{"compound": "V_N near the Si₃N₄/Al₀.₂₅Ga₀.₇₅N interface on the polar faces of Al₀.₂₅Ga₀.₇₅N", "system": "Al₀.₂₅Ga₀.₇₅N side of interface 2, the N-face (0001̄) of Al₀.₂₅Ga₀.₇₅N facing Si₃N₄, 0.8 Å in, 3 Ga and 1 Si neighbours", "method": "HSE06", "remark": "one site in one model; this method missed its lab check", "ET,vert(+1→0) − EV(Al₀.₂₅Ga₀.₇₅N) [eV]": 3.74, "E_relax after vertical transition (+1 → 0) [eV]": 0.88, "ET,vert(0→+1) − EV(Al₀.₂₅Ga₀.₇₅N) [eV]": 1.98, "E_relax after vertical transition (0 → +1) [eV]": 0.88, "ΔQ = (Σ mi ΔR_i²)^½ between charge states +1 and 0 [amu^½ Å]": 3.6}
{"compound": "Pt adatom on free-standing 1H-phase MoS₂ monolayer with three missing S columns about a single ring", "method": "RPBE on r2SCAN+rVV10 geometries", "remark": "not checked against measurements; assumes that the spin changes freely; leaving the opening costs more", "penetration barrier through the sheet from the landing site [eV]": 1.10}
{"compound": "amorphous InGaZnO4 (cooled at 3 K/ps)", "system": "O atom (bonded to 3 In and 1 Ga; 3.26 Å from the defect) at interstitial H (charge +1; as a hydroxyl; nearest metals Zn at 2.3 Å, In at 2.7 Å, In at 2.7 Å, In at 2.8 Å and Zn at 3.0 Å)", "method": "HSE06 on r2SCAN geometries", "remark": "such values missed their lab check; a learned potential made the glass", "¹⁷O C_Q [MHz]": -3.00}
{"compound": "diamond cubic silicon", "space_group": "Fd3̄m", "system": "Nᵢ-Oᵢ, ground-state structure at each charge state q", "method": "DD-r2SCAN", "lowest principal elastic dipole moment at charge -1 and EF = Ev (positive sign: defect expands the lattice) [eV]": -3.2, "middle eigenvalue of the elastic dipole tensor, charge state -1, EF at the valence band maximum (positive for lattice expansion) [eV]": 4.0, "largest eigenvalue of the defect force-dipole tensor at charge -1, with the Fermi level at the valence band edge (positive when the defect expands the lattice) [eV]": 21.0}